First-principles data

O interstitial near the amorphous Hf0.5Zr0.5O2/amorphous SiO2 interface, site 4.0 Å deep on the a-Hf0.5Zr0.5O2 side of interface 1, coordination 3 Hf + 1 O for q = +2, 1 Hf + 1 Si for q = -2 by HISS (remark: one site in one model; a metastable level in HSE06; includes a wider rearrangement of the stack; not converged with the cell's size; its depth differs with its charge; the same calculation in HSE06 missed its lab check) => transition level above valence band of amorphous Hf0.5Zr0.5O2 (-1/-2) 1.32 eV